Computed values

At the r2SCAN+rVV10 with HSE06 band edges level, a CoSi (110)/BeSe (110) stack (remark: this method failed a lab check: a barrier's change between two metals on one substrate) shows an electron barrier of 1.90 eV and a hole barrier of 1.44 eV. According to r2SCAN+rVV10 with HSE06 band edges, Pm-3m YPd3(111) on P63/mmc WS2(0001) (remark: this method failed a lab check: a barrier's change between two metals on one substrate) has an electron barrier of 0.526 eV and a hole barrier of 0.978 eV. At the r2SCAN+rVV10 with HSE06 band edges level, P-3m1 TiTe2(0001) on Fm-3m MgS(100) (remark: this method failed a lab check: a barrier's change between two metals on one substrate) shows an electron barrier of 2.76 eV and a hole barrier of 1.08 eV. According to r2SCAN+rVV10 with HSE06 band edges, a Cu (110)/GaS (0001) stack (remark: this method failed a lab check: a barrier's change between two metals on one substrate) has an electron barrier of 0.392 eV and a hole barrier of 1.89 eV. According to r2SCAN+rVV10 with HSE06 band edges, an AlB2 (10-11)/KLaO2 (10-14) stack (remark: this method failed a lab check: a barrier's change between two metals on one substrate) has an electron barrier of 2.59 eV and a hole barrier of 2.54 eV. According to r2SCAN+rVV10 with HSE06 band edges, a WC (11-20)/CaF2 (111) stack (remark: this method failed a lab check: a barrier's change between two metals on one substrate) has an electron barrier of 2.84 eV and a hole barrier of 6.65 eV. According to r2SCAN+rVV10 with HSE06 band edges, P63/mmc Cd(0001) on R-3m YOF(0001) (remark: this method failed a lab check: a barrier's change between two metals on one substrate) has an electron barrier of 2.66 eV and a hole barrier of 4.00 eV. According to r2SCAN+rVV10 with HSE06 band edges, Rh (111)/monolayer PtSe2 (remark: this method failed a lab check: a barrier's change between two contacts, against spectra) has an electron barrier of 1.15 eV and a hole barrier of 0.587 eV. At the r2SCAN+rVV10 with HSE06 band edges level, the TiO2 (001) (anatase structure)–Pb (111) interface shows an electron barrier of 0.0629 eV. At the r2SCAN+rVV10 with HSE06 band edges level, C2/m Pt3Si(10-1) on Fd-3m La2Hf2O7(110) (remark: this method failed a lab check: a barrier's change between two metals on one substrate) shows an electron barrier of 2.04 eV and a hole barrier of 3.86 eV. According to r2SCAN with HSE06 band edges, Pd2Si on GaP(001) (remark: this method failed a lab check: a barrier's change between two contacts on one III–V crystal; this method failed a lab check: a barrier's change between two nitrides or other such compounds on Si or Ge) has an electron barrier of 1.32 eV and a hole barrier of 0.911 eV. According to r2SCAN+rVV10 with HSE06 band edges, Pm-3m ZrIr3(100) on Pm-3m SrTiO3(100) (remark: this method failed a lab check: a barrier's change between two metals on one substrate) has an electron barrier of 0.301 eV and a hole barrier of 3.03 eV. According to r2SCAN+rVV10 with HSE06 band edges, a TiSi2 (021) (Cmcm)/cubic HfO2 (110) stack (remark: this method failed a lab check: a barrier's change between two metals on one substrate) has an electron barrier of 1.42 eV and a hole barrier of 4.01 eV. According to r2SCAN+rVV10 with HSE06 band edges, an Ag (100)/LaCuOSe (102) stack (remark: this method failed a lab check: a barrier's change between two metals on one substrate) has an electron barrier of 1.62 eV and a hole barrier of 1.00 eV. According to r2SCAN+rVV10 with HSE06 band edges, a CrSb (0001)/BaCu2Se2 (101) stack, fit 2 (remark: this method failed a lab check: a barrier's change between two metals on one substrate) has an electron barrier of 0.687 eV and a hole barrier of 1.00 eV. At the r2SCAN+rVV10 with HSE06 band edges level, a MoN (10-10)/rhombohedral CuAlO2 (01-12) stack (remark: this method failed a lab check: a barrier's change between two metals on one substrate) shows an electron barrier of 1.49 eV and a hole barrier of 2.00 eV. At the r2SCAN+rVV10 with HSE06 band edges level, Td-WTe2/monolayer α-In2Se3 (octahedral In down) (remark: this method failed a lab check: a barrier's change between two contacts, against spectra) shows an electron barrier of -0.143 eV and a hole barrier of 1.68 eV. According to r2SCAN+rVV10 with HSE06 band edges, an AlB2-type YSi2 (10-11)/Zn2PN3 (100) stack (remark: this method failed a lab check: a barrier's change between two metals on one substrate) has an electron barrier of 1.64 eV and a hole barrier of 2.57 eV. At the r2SCAN+rVV10 with HSE06 band edges level, Fm-3m ScSe(100) on Cmc21 Bi2GeO5(100) (remark: this method failed a lab check: a barrier's change between two metals on one substrate) shows an electron barrier of 1.18 eV and a hole barrier of 2.35 eV. At the r2SCAN+rVV10 with HSE06 band edges level, a CuAl (10-1)/RbLuS2 (10-11) stack (remark: this method failed a lab check: a barrier's change between two metals on one substrate) shows an electron barrier of 0.725 eV and a hole barrier of 2.51 eV. At the r2SCAN with HSE06 band edges level, La on ZnS(001) (remark: this method failed a lab check: a barrier's change between two contacts on one III–V crystal; this method failed a lab check: a barrier's change between two nitrides or other such compounds on Si or Ge) shows an electron barrier of 0.692 eV and a hole barrier of 2.67 eV. At the r2SCAN+rVV10 with HSE06 band edges level, Sb(0001) on ZrO2(101) (tetragonal zirconia structure) shows an electron barrier of 1.98 eV. According to r2SCAN+rVV10 with HSE06 band edges, a LaBi (100)/SrGd2O4 (001) stack (remark: this method failed a lab check: a barrier's change between two metals on one substrate; 4f levels left out) has an electron barrier of 1.77 eV and a hole barrier of 3.32 eV. According to r2SCAN+rVV10 with HSE06 band edges, I4/mmm NbPd3(001) on P-3m1 CaMg2Sb2(0001) (remark: this method failed a lab check: a barrier's change between two metals on one substrate) has an electron barrier of 0.362 eV and a hole barrier of 0.813 eV.